{"formula": "MgYRh2Si2", "sg": "P-3m1", "xc": "PBEsol", "remark": "without LO-TO splitting", "highest phonon wavenumber at q = 0 (without LO–TO splitting) [1/cm]": 373}
{"formula": "Ti3Co3Ge2Si", "sg": "P-62m", "case": "-1% uniaxial strain along [11-20]", "xc": "PBEsol", "unit-cell parameter a [Å]": 6.070, "length of lattice vector c [Å]": 3.674, "D_calc [g/cc]": 7.034, "mean distance to the closest neighbouring atom [Å]": 2.417, "minimum first-shell coordination distance d_min of Co [Å]": 2.326, "longest Co bond length in the first coordination shell [Å]": 2.906}
{"formula": "SrCaW2O8", "sg": "I-4", "xc": "PBEsol", "remark": "doubtful", "effective mass of electrons [mₑ]": 3.41}
{"formula": "Sn3As4", "sg": "P-43m", "case": "at 1 GPa", "xc": "r2SCAN", "unit-cell parameter a [Å]": 5.774, "D_calc [g/cc]": 5.656, "mean distance to the closest neighbouring atom [Å]": 2.641, "minimum first-shell coordination distance d_min of Sn [Å]": 2.641, "longest Sn bond length in the first coordination shell [Å]": 2.641, "change in cell volume [%]": -2.208}